Relaxed structures from a DFT study of interstitial Pt in InAl7N8 (Cm)

They can include metastable forms and reference structures, such as a clean host or a free molecule. Learned potentials proposed many of the starting structures, and made any amorphous part.

A periodic cell (Al28In4N32Pt, charge +2, atomic moments summing to 1.6 μB), relaxed in r2SCAN with forces of up to 0.14 eV/Å left:
65
Lattice="-5.0701 6.3149 5.4776 5.0701 6.3149 -5.4776 -5.1002 6.3149 -5.4806" pbc="T T T"
Al -0.024 11.048 -8.246
Al -2.425 9.416 -7.879
N -0.645 9.437 -7.502
Al 2.422 9.444 -7.381
Al -2.522 12.593 -7.293
N -0.624 12.575 -7.286
Al -2.641 15.756 -7.276
Pt -4.037 9.631 -6.179
N -2.983 6.317 -5.463
In -5.091 6.372 -5.464
In -0.135 9.442 -5.476
N 2.111 9.433 -5.456
In -5.096 12.508 -5.468
N -2.981 12.596 -5.456
Al -0.057 12.643 -5.473
N -3.207 15.762 -5.452
N -2.63 9.442 -5.01
Al -2.58 14.208 -4.554
N -5.759 14.263 -4.504
N -5.76 17.244 -4.501
Al -2.413 7.697 -4.365
N -0.539 7.692 -4.423
Al 2.284 7.723 -4.426
N -5.996 10.994 -4.356
Al -2.415 11.208 -4.364
N -0.549 11.189 -4.419
N -6.015 7.847 -4.341
Al -0.052 4.796 -2.8
N 1.902 4.769 -2.85
Al -5.088 14.145 -2.772
N -3.204 4.702 -2.748
N -3.232 7.847 -2.687
Al -5.16 7.865 -2.699
Al -5.159 11.009 -2.702
N -3.228 11.038 -2.688
N -3.2 14.185 -2.745
N 1.833 7.834 -2.614
Al -0.036 7.852 -2.636
Al -0.033 11.042 -2.634
N -0.755 6.277 -1.938
N -5.823 9.438 -1.949
N -0.746 12.627 -1.932
N -0.669 3.148 -1.834
Al -2.638 6.256 -1.818
Al -2.545 9.443 -1.849
N -0.639 9.447 -1.817
Al -7.597 12.609 -1.825
N -5.696 12.617 -1.819
Al -2.631 12.631 -1.815
N -3.221 6.295 -0.025
In -5.077 9.441 -0.007
N -2.971 9.436 -0.014
Al -0.043 9.44 0.023
Al -5.131 12.556 -0.006
N -3.226 12.572 -0.025
Al -1.055 3.091 0.251
Al -2.523 7.814 0.823
Al -2.522 11.055 0.821
Al -7.66 11.005 0.917
Al -2.765 4.825 1.043
N -5.782 7.77 0.993
N -5.794 11.119 0.976
N -3.166 7.785 2.62
Al -5.101 7.803 2.701
N -3.232 4.73 2.855

A periodic cell (Al28In4N32Pt), relaxed in r2SCAN with forces of up to 0.33 eV/Å left:
65
Lattice="-5.0701 6.3149 5.4776 5.0701 6.3149 -5.4776 -5.1002 6.3149 -5.4806" pbc="T T T"
Al -0.037 11.072 -8.087
N -0.738 9.495 -7.405
Al -2.611 9.501 -7.298
Al -2.526 12.667 -7.302
N -0.624 12.67 -7.263
Al -2.603 15.834 -7.295
In 5.012 6.359 -5.488
In 0.027 9.317 -5.462
N -3.196 9.558 -5.481
N -2.949 12.661 -5.474
N -3.197 15.765 -5.48
N -2.891 6.344 -5.406
N 2.58 6.356 -5.411
Al -5.103 9.531 -5.44
N 2.147 9.476 -5.429
In -5.059 12.668 -5.423
Al -5.104 15.805 -5.449
Al -1.049 6.333 -4.91
Al -2.478 11.074 -4.578
Al -2.481 14.244 -4.574
Al 2.688 7.959 -4.469
N -5.752 10.963 -4.491
N -0.607 11.139 -4.52
N -5.759 14.379 -4.501
N -5.569 8.08 -4.39
Al -2.809 8.086 -4.391
N -5.571 17.261 -4.399
N -0.963 7.993 -4.191
N -3.105 11.041 -2.78
Al -5.082 11.061 -2.76
Al 0.031 11.052 -2.776
Al -5.098 14.293 -2.77
N -3.102 14.274 -2.776
N 1.906 4.786 -2.717
N 1.911 7.921 -2.713
N -3.237 4.742 -2.563
Al -0.018 4.753 -2.625
Al -0.017 7.941 -2.625
Al -5.105 7.955 -2.604
N -3.236 7.955 -2.561
N -5.839 12.674 -2.145
Al -2.367 12.638 -1.985
N -0.525 12.658 -2.048
N -0.693 6.346 -1.907
N -5.795 9.543 -1.917
Al -7.67 12.668 -1.905
Al -2.474 3.17 -1.784
N -0.566 3.153 -1.762
Al -2.594 6.349 -1.754
Al -2.476 9.525 -1.787
N -0.567 9.545 -1.767
Pt -4.352 12.804 -0.717
Al -5.076 6.344 0.048
N -2.933 9.556 0.047
In -5.043 9.671 0.029
N -3.134 6.353 0.072
Al -2.521 4.766 0.962
N -5.68 7.858 0.963
Al -2.528 7.943 0.96
Al -2.383 11.066 1.009
Al -7.883 10.918 1.089
N -6.028 11.001 1.279
Al -5.047 7.956 2.708
N -3.167 4.751 2.755
N -3.175 7.952 2.754

A periodic cell (Al28In4N32Pt, charge -1, atomic moments summing to 0.6 μB), relaxed in r2SCAN with forces of up to 0.33 eV/Å left:
65
Lattice="-5.0701 6.3149 5.4776 5.0701 6.3149 -5.4776 -5.1002 6.3149 -5.4806" pbc="T T T"
Al -0.036 11.063 -8.079
N -0.757 9.5 -7.414
Al -2.619 9.499 -7.301
Al -2.527 12.66 -7.309
N -0.632 12.657 -7.263
Al -2.609 15.834 -7.3
In 0.054 9.189 -5.467
N -3.231 9.562 -5.503
N -2.926 12.657 -5.477
N -3.181 15.772 -5.474
N 2.614 6.314 -5.439
N -2.915 6.362 -5.4
N 2.206 9.501 -5.437
In -5.035 12.663 -5.399
Al -5.088 15.809 -5.43
Al -1.088 6.444 -4.822
Al -2.442 11.046 -4.603
N -0.571 11.105 -4.56
Al -2.454 14.248 -4.579
Al 2.64 7.931 -4.506
N -5.732 10.958 -4.478
N -5.741 14.38 -4.49
N -5.569 8.066 -4.4
Al -2.913 8.11 -4.364
N -5.555 17.262 -4.391
N -1.103 8.087 -4.065
N -3.068 11.001 -2.819
Al 0.029 11.047 -2.802
N -3.092 14.269 -2.788
N 1.901 4.786 -2.727
N 1.904 7.916 -2.715
Al -5.044 11.056 -2.742
Al -5.085 14.287 -2.746
N -3.235 4.743 -2.565
Al -0.02 4.764 -2.627
Al -5.143 7.947 -2.597
Al -0.028 7.957 -2.602
N -3.292 7.943 -2.515
N -5.827 12.655 -2.2
N -0.539 12.658 -2.087
Al -2.394 12.613 -1.988
N -0.69 6.35 -1.881
N -5.814 9.538 -1.929
Al -7.64 12.665 -1.891
Al -2.471 3.166 -1.793
N -0.564 3.152 -1.789
Al -2.456 9.507 -1.795
Al -2.6 6.348 -1.743
N -0.545 9.561 -1.737
Pt -4.38 12.81 -0.68
Al -0.037 3.216 0.025
Al -5.066 6.339 0.045
N -2.907 9.536 0.047
In -5.021 9.758 0.001
In -0.081 12.661 -0.044
N -3.121 6.349 0.082
N -5.654 7.892 0.926
Al -2.502 4.765 0.973
Al -2.514 7.938 0.965
Al -2.369 11.051 1
Al -7.871 10.941 1.08
N -6.03 11.057 1.285
Al -5.045 7.954 2.679
N -3.168 4.759 2.763
N -3.17 7.939 2.756

A periodic cell (Al28In4N32Pt, charge +4), relaxed in r2SCAN with forces of up to 0.19 eV/Å left:
65
Lattice="-5.0701 6.3149 5.4776 5.0701 6.3149 -5.4776 -5.1002 6.3149 -5.4806" pbc="T T T"
Al 0.039 11.038 -8.174
N -0.723 9.479 -7.465
Al -2.586 9.432 -7.316
Al 2.561 9.414 -7.288
N -0.518 12.634 -7.297
Al -2.393 12.636 -7.238
N -3.111 9.502 -5.481
In 0.057 9.499 -5.525
N 2.144 9.464 -5.475
In -5.022 12.635 -5.483
N -2.936 12.637 -5.479
N -3.111 15.77 -5.482
N 2.215 6.321 -5.356
Al -5.044 9.479 -5.434
Al -5.044 15.789 -5.434
Al 2.755 7.982 -4.564
N -0.645 7.801 -4.458
N -5.571 8.01 -4.453
Al -2.638 7.966 -4.492
N -5.721 10.943 -4.528
Al -2.5 11.077 -4.526
N -0.631 11.156 -4.486
Al -2.503 14.196 -4.524
N -5.726 14.327 -4.53
N -5.573 17.258 -4.455
Pt 0.739 6.323 -3.821
N 1.902 4.818 -2.786
N 1.905 7.825 -2.786
Al -5.091 11.033 -2.78
Al -0.009 11.105 -2.751
Al -5.089 14.238 -2.784
N -3.114 4.702 -2.688
Al -5.031 7.916 -2.695
N -3.112 7.939 -2.686
N -3.186 11.054 -2.727
N -3.186 14.216 -2.724
Al -0.13 4.532 -2.606
Al -0.137 8.109 -2.606
N -0.612 6.321 -2.062
N -5.793 9.475 -1.987
Al -7.67 12.634 -2.027
N -5.746 12.637 -1.966
N -0.7 12.635 -1.963
N -0.593 3.045 -1.755
Al -2.598 6.319 -1.842
Al -7.657 9.524 -1.839
Al -2.51 9.544 -1.809
N -0.594 9.598 -1.755
Al -2.607 12.634 -1.838
Al -5.96 12.635 -0.175
Al -5.051 6.322 0.036
N -3.091 6.321 -0.006
In -5.017 9.458 -0.047
N -2.928 9.493 0.003
In -10.109 12.634 -0.047
N -7.882 12.636 -0.041
Al -2.495 4.74 0.901
Al -2.499 7.903 0.903
Al -2.317 10.976 0.914
N -5.703 7.801 0.993
Al -7.706 10.99 0.986
N -5.713 11.157 1.021
N -3.179 4.729 2.701
Al -5.081 7.852 2.727
N -3.18 7.912 2.705

A periodic cell (Al28In4N32Pt, charge +2), relaxed in r2SCAN with forces of up to 0.41 eV/Å left:
65
Lattice="-5.0701 6.3149 5.4776 5.0701 6.3149 -5.4776 -5.1002 6.3149 -5.4806" pbc="T T T"
Al -0.039 11.043 -8.164
N -0.733 9.488 -7.422
Al -2.612 9.488 -7.283
N -0.611 12.644 -7.319
Al -2.524 12.672 -7.307
N 1.921 6.335 -5.469
Al -0.007 6.36 -5.486
N -3.181 9.488 -5.455
In 0.001 9.488 -5.474
N 2.104 9.487 -5.481
Al -0.008 12.616 -5.487
In -5.073 12.706 -5.492
N -2.967 12.671 -5.48
In -5.073 18.9 -5.492
Pt -4.291 15.804 -4.807
Al -2.55 7.904 -4.582
Al 2.53 7.913 -4.555
Al -2.551 11.072 -4.581
N -0.68 7.783 -4.518
N -5.77 7.982 -4.527
N -5.77 10.994 -4.527
N -0.68 11.193 -4.518
N -5.871 14.395 -4.456
N -5.869 17.209 -4.458
Al -2.367 14.085 -4.434
Al -5.126 7.876 -2.799
N -3.248 7.85 -2.808
Al -0.054 7.898 -2.778
Al -5.125 11.1 -2.799
N -3.248 11.125 -2.807
Al -0.055 11.078 -2.778
N -3.158 4.756 -2.695
Al -0.001 4.779 -2.666
N 1.892 4.775 -2.662
N 1.881 7.909 -2.734
Al -5.11 14.247 -2.686
N -3.159 14.22 -2.695
N -5.702 9.488 -2.076
Al -2.772 9.487 -2.121
N -0.854 9.488 -2.072
N -0.72 6.361 -1.955
N -0.72 12.615 -1.955
Al -7.596 9.488 -1.948
Al -2.488 3.173 -1.815
N -0.581 3.173 -1.822
Al -2.6 6.352 -1.825
Al -7.594 12.618 -1.831
N -5.681 12.646 -1.841
Al -2.6 12.623 -1.825
Al -1.177 9.486 -0.295
In -5.192 9.488 -0.06
N -2.985 9.487 -0.08
Al -0.03 3.173 0.023
N -3.15 6.325 0.008
N -7.605 9.49 -0.02
N -8.036 12.62 -0.004
Al -2.54 4.747 0.923
N -5.581 7.757 1.031
Al -2.728 7.858 1.01
Al -2.726 11.116 1.01
Al -7.435 11.206 1.044
N -5.58 11.219 1.032
N -3.19 4.751 2.744
Al -5.072 7.883 2.811
N -3.179 7.886 2.816

A periodic cell (Al28In4N32Pt), relaxed in r2SCAN with forces of up to 0.31 eV/Å left:
65
Lattice="-5.0701 6.3149 5.4776 5.0701 6.3149 -5.4776 -5.1002 6.3149 -5.4806" pbc="T T T"
Al -0.041 11.001 -8.115
N -0.735 9.417 -7.43
Al -2.611 9.437 -7.327
Al -2.527 12.602 -7.334
N -0.624 12.602 -7.292
Al -2.61 15.767 -7.326
In 0.023 9.264 -5.485
N 2.137 9.402 -5.46
N -3.199 9.497 -5.508
In -5.06 12.602 -5.451
N -2.951 12.602 -5.506
Al -0.007 12.602 -5.458
N -3.198 15.707 -5.507
N -2.899 6.287 -5.429
N 2.566 6.287 -5.446
Al -1.07 6.287 -4.916
Al -2.479 11.018 -4.606
N -0.609 11.083 -4.551
Al -2.48 14.185 -4.605
Al 2.677 7.886 -4.501
N -5.756 10.889 -4.528
N -5.756 14.315 -4.528
N -5.58 8.01 -4.424
Al -2.808 8.031 -4.418
N -5.58 17.194 -4.424
N -0.961 7.942 -4.217
Al -5.088 10.987 -2.797
N -3.103 10.988 -2.809
Al 0.028 10.993 -2.807
Al -5.088 14.217 -2.798
N -3.102 14.215 -2.808
N 1.904 4.721 -2.744
N 1.903 7.854 -2.744
N -3.242 4.678 -2.591
Al -0.022 4.692 -2.648
Al -5.111 7.888 -2.638
N -3.242 7.896 -2.592
Al -0.022 7.883 -2.648
N -5.842 12.602 -2.203
N -0.52 12.602 -2.077
N -5.805 9.472 -1.952
Al -2.359 12.601 -2.014
N -0.699 6.288 -1.933
Al -7.664 12.602 -1.929
Al -2.477 3.106 -1.815
N -0.568 3.088 -1.793
Al -2.601 6.287 -1.783
Al -2.478 9.469 -1.815
N -0.568 9.487 -1.793
Pt -4.367 12.603 -0.764
Al -0.006 3.145 0.006
N -3.134 6.287 0.044
Al -0.006 9.429 0.006
N -2.934 9.486 0.017
In -5.048 9.623 -0.006
In -0.065 12.602 -0.039
Al -2.525 4.695 0.932
N -5.679 7.805 0.928
Al -2.526 7.879 0.932
Al -2.392 11.002 0.976
Al -7.878 10.858 1.061
N -6.032 10.948 1.261
N -3.171 4.689 2.728
Al -5.043 7.896 2.672
N -3.171 7.885 2.728

A periodic cell (Al28In4N32Pt, charge +1, atomic moments summing to 0.8 μB), relaxed in r2SCAN with forces of up to 0.27 eV/Å left:
65
Lattice="-5.0701 6.3149 5.4776 5.0701 6.3149 -5.4776 -5.1002 6.3149 -5.4806" pbc="T T T"
Al -0.035 11.048 -8.253
Al -2.452 9.414 -7.834
N -0.654 9.436 -7.512
Al 2.412 9.452 -7.39
Al -2.524 12.583 -7.293
N -0.623 12.577 -7.283
Al -2.636 15.755 -7.272
Pt -4.061 9.6 -6.182
N -2.974 6.312 -5.465
In -5.082 6.401 -5.465
In -0.168 9.449 -5.473
N 2.101 9.435 -5.455
In -5.076 12.461 -5.473
N -2.962 12.594 -5.452
Al -0.05 12.651 -5.465
N -3.2 15.763 -5.449
N -2.594 9.458 -4.993
N -5.743 14.246 -4.52
Al -2.575 14.204 -4.549
N -5.748 17.252 -4.519
Al -2.41 7.731 -4.399
N -0.52 7.688 -4.417
Al 2.264 7.728 -4.425
Al -2.404 11.174 -4.376
N -0.515 11.207 -4.41
N -6.036 7.852 -4.331
N -6.019 10.988 -4.34
N 1.914 4.771 -2.865
N -3.222 4.711 -2.755
Al -0.055 4.763 -2.762
Al -5.095 14.145 -2.778
N -3.231 7.848 -2.7
Al -5.16 7.867 -2.701
Al -5.157 11.009 -2.701
N -3.227 11.047 -2.684
N -3.212 14.183 -2.747
Al -0.038 7.844 -2.633
N 1.832 7.834 -2.603
Al -0.03 11.051 -2.629
N -0.737 3.137 -1.879
N -0.754 6.273 -1.934
N -5.817 9.438 -1.94
Al -2.546 9.444 -1.86
N -0.746 12.629 -1.927
Al -2.636 6.261 -1.829
N -0.638 9.448 -1.822
Al -7.597 12.611 -1.827
N -5.696 12.617 -1.814
Al -2.632 12.632 -1.818
N -3.215 6.3 -0.035
In -5.068 9.446 0.004
N -2.962 9.435 -0.021
Al -0.038 9.437 0.018
Al -5.127 12.554 0.005
N -3.223 12.571 -0.028
Al -1.053 3.093 0.23
Al -2.508 7.812 0.818
Al -2.511 11.056 0.82
Al -7.653 11.011 0.922
Al -2.787 4.824 1.043
N -5.777 7.774 1
N -5.785 11.12 0.991
N -3.16 7.777 2.605
Al -5.113 7.83 2.728
N -3.23 4.727 2.866

A periodic cell (Al56In8N64Pt, charge +1, atomic moments summing to 0.8 μB), relaxed in r2SCAN:
129
Lattice="-10.1702 -6.3149 -0.003 10.1702 -6.3149 0.003 0.0301 -6.3149 10.9582" pbc="T T T"
N -2.958 -9.474 0.024
Al 0.007 -9.46 0.031
N 1.948 -9.46 0.013
Al -5.082 -6.315 0.031
N -3.135 -6.313 0.049
In 0.023 -6.305 0.016
Al 5.078 -6.314 0.038
N 7.033 -6.314 0.032
Al 0.005 -3.152 0.047
N 1.948 -3.168 0.013
N -2.952 -3.149 0.026
Al 2.598 -11.04 0.894
Al -7.583 -7.908 0.897
Al 2.563 -7.887 0.948
Al -2.525 -11.048 0.952
N -0.652 -10.918 0.957
N -0.625 -8.003 1.019
Al -2.501 -7.897 0.954
Al 7.654 -7.892 0.96
N -5.711 -7.788 0.992
N 4.437 -7.775 1.013
N 4.438 -4.852 1.014
N -5.704 -4.841 0.99
Al -2.504 -4.726 0.958
Al 2.563 -4.739 0.95
N -0.628 -4.612 1.028
N -0.642 -1.694 0.986
Al 0.03 -10.95 2.648
N 1.99 -11.026 2.692
N -8.196 -7.929 2.697
Al -5.006 -7.903 2.713
Al 5.078 -7.886 2.748
Al -5.012 -4.729 2.716
Al 5.079 -4.743 2.749
Al 0.041 -1.609 2.693
N -3.184 -11.054 2.764
N -3.116 -7.885 2.753
Al 0.017 -7.888 2.766
N 1.935 -7.904 2.762
N 6.981 -7.888 2.766
N -3.116 -4.736 2.758
Al 0.017 -4.704 2.772
N 1.935 -4.718 2.765
N -0.702 -12.61 3.371
N -5.606 -6.319 3.448
Al 2.739 -12.672 3.462
N -0.679 -9.457 3.52
N 4.417 -6.314 3.534
N -0.67 -3.119 3.537
Al -2.561 -12.633 3.594
Al -7.55 -9.469 3.634
N -5.638 -9.462 3.65
Al -2.566 -9.467 3.645
Al 2.62 -9.471 3.634
N 4.53 -9.481 3.651
Al 7.606 -9.466 3.651
Al -2.467 -6.31 3.653
N -0.543 -6.299 3.667
Al 2.51 -6.312 3.653
Pt 0.729 -12.257 4.727
In 0.047 -15.711 5.495
N 2.486 -12.656 5.491
In -5.058 -12.632 5.484
In 0.027 -9.544 5.494
N 2.161 -9.473 5.484
Al 5.071 -9.496 5.488
N 6.993 -9.53 5.481
N -8.008 -9.449 5.48
Al -5.09 -9.45 5.489
N -3.17 -9.421 5.476
In -5.064 -6.32 5.469
N -2.936 -6.316 5.48
Al 0.015 -6.31 5.514
N 1.979 -6.308 5.504
N -2.848 -12.638 5.554
Al -1.004 -12.647 6.062
Al 7.678 -11.077 6.432
Al -7.592 -11.043 6.424
Al -2.496 -7.87 6.431
Al 2.576 -7.888 6.428
Al 2.672 -14.249 6.48
Al 2.651 -11.002 6.481
N -5.685 -10.931 6.488
N 4.506 -10.927 6.516
N -5.643 -8.026 6.519
N 4.484 -8.015 6.492
N -0.611 -7.796 6.474
N -0.61 -4.828 6.474
Al -2.725 -14.4 6.55
Al -2.732 -10.872 6.551
N -0.878 -14.301 6.71
N -0.902 -10.967 6.733
N 1.913 -14.186 8.229
N -8.227 -11.059 8.227
N 1.909 -11.071 8.232
Al 0.02 -7.877 8.226
N 1.941 -7.881 8.231
Al 0.022 -4.75 8.225
N -3.24 -14.245 8.335
Al 0.003 -14.226 8.318
Al -5.133 -11.026 8.277
N -3.247 -11.015 8.339
Al -0.001 -11.031 8.325
Al 5.134 -11.039 8.252
N 7.045 -11.032 8.251
Al -5.03 -7.911 8.251
N -3.121 -7.913 8.251
Al 5.04 -7.918 8.277
N -0.705 -12.631 9.019
N 4.378 -9.499 9.005
N -5.791 -9.447 9.007
N -0.664 -6.313 8.989
Al 2.504 -15.776 9.13
Al -7.572 -12.629 9.12
N -5.666 -12.631 9.15
Al 2.621 -12.63 9.126
N 4.547 -12.63 9.143
Al 7.625 -12.63 9.14
Al 2.501 -9.479 9.13
Al -2.458 -15.802 9.168
N -0.54 -15.811 9.184
Al -2.609 -12.629 9.166
Al -2.456 -9.458 9.169
N -0.538 -9.442 9.193
In -10.118 -12.628 10.942
N -8.007 -12.63 10.945
In -5.024 -9.456 10.944
In 5.139 -9.485 10.945
N 2.162 -12.627 10.954

A periodic cell (Al56In8N64Pt, charge +1, atomic moments summing to 0.8 μB), relaxed in r2SCAN:
129
Lattice="-10.1702 -6.3149 -0.003 10.1702 -6.3149 0.003 0.0301 -6.3149 10.9582" pbc="T T T"
In 0.021 -12.565 0.014
N -2.906 -9.479 0.02
In 5.005 -9.466 0.02
In 0.028 -6.402 0.009
Al -5.096 -6.319 -0.002
N 2.152 -6.292 0.001
Al -0.023 -3.16 0.024
N 1.94 -3.149 0.007
Al -1.002 -9.509 0.225
N 2.477 -9.452 0.494
Al -7.622 -7.899 0.929
Al 7.627 -7.914 0.939
Al -2.539 -4.719 0.936
Al 2.552 -4.708 0.936
Al -2.713 -11.199 1.048
N -5.723 -7.784 0.998
Al -2.698 -7.761 1.039
N 4.536 -7.707 1.044
N -5.641 -4.91 1.036
N 4.452 -4.834 1.003
N -0.651 -4.649 0.978
N -0.656 -1.679 0.983
Al 2.671 -11.179 1.063
N -0.871 -11.065 1.143
N -0.858 -7.923 1.134
Al 2.678 -7.737 1.087
N -8.263 -7.903 2.733
Al -0.017 -4.724 2.729
N 1.908 -4.717 2.738
Al -0.017 -1.592 2.732
N -3.253 -11.082 2.83
N 1.878 -11.055 2.779
Al -0.036 -11.045 2.789
Al -5.143 -7.869 2.774
N -3.249 -7.861 2.822
Al -0.035 -7.902 2.789
N 1.876 -7.877 2.793
Al 5.122 -7.865 2.778
N 7.023 -7.873 2.77
Al -5.051 -4.758 2.77
N -3.15 -4.752 2.765
Al 5.025 -4.754 2.781
N -0.729 -9.473 3.537
N -5.818 -6.3 3.522
N 4.351 -6.322 3.527
N -0.693 -3.158 3.502
Al 2.469 -12.628 3.649
Al -7.597 -9.468 3.616
Al 2.585 -9.468 3.629
N 4.515 -9.469 3.643
Al -2.486 -12.639 3.672
N -0.576 -12.644 3.678
N -5.688 -9.467 3.658
Al -2.621 -9.471 3.666
Al 7.597 -9.471 3.651
Al -2.489 -6.302 3.668
N -0.58 -6.301 3.675
Al 2.467 -6.306 3.655
N -8.034 -9.474 5.445
N -2.952 -12.625 5.49
Al -0.014 -12.626 5.506
N 1.931 -12.608 5.471
Al -5.081 -9.471 5.494
N -3.138 -9.469 5.512
In 0.024 -9.468 5.483
N 2.13 -9.473 5.465
Al 5.066 -9.47 5.498
N 7.023 -9.469 5.498
In -5.052 -6.305 5.459
N -2.95 -6.312 5.489
Al -0.018 -6.31 5.508
N 1.926 -6.338 5.47
In 5.117 -6.32 5.464
In 0.02 -3.155 5.458
Al 2.584 -14.166 6.308
Al -7.591 -11.101 6.304
Al -2.527 -14.203 6.414
Al -2.504 -11.049 6.427
Al 2.555 -11.043 6.416
Al 7.648 -11.048 6.418
Al -2.505 -7.888 6.428
Al 2.553 -7.901 6.415
N -0.653 -14.095 6.471
N -0.631 -11.164 6.495
N -5.722 -10.936 6.47
N 4.432 -10.936 6.474
N -5.719 -8.005 6.469
N 4.429 -8.004 6.474
N -0.633 -7.772 6.496
N -0.649 -4.84 6.48
N 1.963 -14.15 8.093
N -8.213 -11.131 8.084
N -3.191 -14.203 8.217
Al 0.006 -14.149 8.194
Al -5.015 -11.064 8.197
Al 0.012 -11.059 8.239
N 1.931 -11.067 8.232
N -3.128 -11.039 8.228
Al 5.077 -11.041 8.208
N 6.987 -11.043 8.222
Al -5.02 -7.882 8.199
N -3.129 -7.896 8.23
Al 0.012 -7.871 8.241
N 1.93 -7.88 8.231
Al 5.071 -7.899 8.207
Al 0.019 -4.763 8.207
Al 2.724 -15.819 8.596
N -5.667 -9.475 8.941
Al -2.578 -15.777 9.032
N -0.676 -12.625 9.007
N 4.412 -9.471 8.989
N -0.668 -6.295 9.011
N -0.681 -15.772 9.055
Al -7.553 -12.631 9.099
N -5.64 -12.623 9.119
Al -2.562 -12.625 9.117
Al 2.622 -12.63 9.108
N 4.533 -12.633 9.12
Al 7.612 -12.623 9.122
Al -2.48 -9.468 9.135
N -0.556 -9.466 9.138
Al 2.506 -9.472 9.116
Pt 1.088 -15.586 10.225
N 7.016 -12.659 10.949
N -8.002 -12.624 10.947
N -3.15 -12.606 10.948
In 5.114 -9.467 10.94
Al 5.102 -12.617 10.958
N -2.981 -9.474 10.952

A periodic cell (Al56In8N64Pt, charge +4), relaxed in r2SCAN with forces of up to 0.15 eV/Å left:
129
Lattice="-10.1702 -6.3149 -0.003 10.1702 -6.3149 0.003 0.0301 -6.3149 10.9582" pbc="T T T"
N -2.919 -9.481 0.003
Al 0.004 -9.484 0.028
N 1.973 -9.484 0.029
N -8 -6.31 0.012
Al -5.085 -6.333 0
N -3.14 -6.348 0.002
N 2.172 -6.33 0.005
N 7.068 -6.326 0.018
N 2.135 -3.189 0.164
Al -2.499 -7.923 0.949
Al -7.476 -7.838 0.919
Al -2.729 -4.802 0.905
Al 2.778 -4.83 0.915
Al -2.51 -11.047 0.957
N -0.624 -10.966 1.013
Al 2.603 -11.042 0.956
N -0.624 -7.997 1.008
Al 2.582 -7.91 0.952
N -5.653 -7.773 1.019
N 4.482 -7.784 1.007
Al 7.537 -7.823 1.013
N 4.597 -4.877 0.994
N -5.629 -4.846 1.016
N -0.713 -4.649 0.996
N -0.654 -1.712 1.062
Pt 0.717 -3.296 1.772
N -8.304 -7.992 2.711
N -3.167 -7.927 2.75
Al 0.013 -7.929 2.748
N 2.093 -4.631 2.674
Al -5.049 -11.067 2.76
N -3.151 -11.067 2.765
Al 0.021 -10.98 2.751
N 1.944 -11.043 2.757
Al -5.05 -7.9 2.758
N 1.927 -7.908 2.757
Al 5.041 -7.846 2.77
N 6.976 -7.832 2.792
Al -5.084 -4.77 2.786
N -3.001 -4.783 2.8
Al -0.122 -13.999 2.876
Al -0.916 -4.854 2.853
N -0.691 -9.46 3.522
N -5.78 -6.34 3.516
N 4.344 -6.285 3.518
N -0.708 -3.107 3.478
Al -2.525 -12.567 3.7
Al 2.51 -12.591 3.683
N -0.603 -12.512 3.731
Al -7.448 -9.487 3.728
N -5.591 -9.466 3.678
Al -2.573 -9.501 3.663
Al 2.609 -9.468 3.666
N 4.566 -9.481 3.668
Al 7.449 -9.382 3.711
N -0.656 -6.405 3.716
Al 2.452 -6.311 3.652
Al -2.578 -6.506 3.767
N -2.978 -12.645 5.496
N 1.944 -12.64 5.498
In 5.054 -12.633 5.519
In -10.124 -9.493 5.496
N -8.038 -9.48 5.48
Al -5.061 -9.481 5.534
N -3.124 -9.481 5.511
In 0.017 -9.475 5.482
N 2.133 -9.477 5.482
Al 5.057 -9.471 5.549
N 7.028 -9.473 5.522
N -3.011 -6.326 5.53
Al -0.011 -6.329 5.541
N 1.92 -6.314 5.493
In 5.08 -6.324 5.482
Al -0.001 -12.611 5.564
Al 2.559 -14.221 6.444
Al -7.608 -11.064 6.432
Al -2.528 -11.073 6.421
Al -2.531 -7.9 6.437
Al 2.549 -7.903 6.439
Al -2.526 -14.206 6.452
N -0.641 -14.108 6.479
N -0.654 -11.161 6.5
Al 7.631 -11.061 6.456
Al 2.553 -11.039 6.452
N -5.74 -10.944 6.477
N 4.427 -10.933 6.514
N -5.746 -8.027 6.485
N 4.424 -8.006 6.504
N -0.659 -7.784 6.489
N -0.661 -4.855 6.483
N -3.163 -14.247 8.246
Al 0.017 -14.203 8.234
N 1.93 -14.196 8.243
Al 5.067 -14.215 8.216
N -8.243 -11.081 8.235
Al -5.104 -11.066 8.209
N -3.199 -11.078 8.215
Al -0.004 -11.088 8.224
N -3.2 -7.888 8.218
Al -0.001 -7.871 8.212
Al 5.087 -7.925 8.24
Al 0.013 -4.758 8.231
N 1.901 -11.072 8.262
Al 5.091 -11.031 8.251
N 7.007 -11.032 8.256
N 1.902 -7.894 8.262
Al -2.598 -9.481 8.945
N -0.689 -12.635 9.012
N -5.758 -9.484 8.98
N -0.667 -9.476 9.031
N 4.364 -9.476 9.027
N -0.685 -6.329 9.008
Al -2.451 -15.797 9.13
N -0.532 -15.796 9.141
Al 2.507 -15.798 9.121
Al -2.575 -12.658 9.103
Al -7.555 -12.639 9.114
N -5.642 -12.644 9.141
Al 2.626 -12.639 9.118
N 4.54 -12.634 9.141
Al 7.6 -12.627 9.117
Al 2.478 -9.486 9.139
Al -0.869 -9.462 10.817
In -4.988 -15.784 10.936
In 0.112 -12.658 10.932
In -10.073 -12.625 10.924
In -5.061 -9.454 10.911
N -2.819 -9.461 10.929
Al 5.157 -12.647 10.958
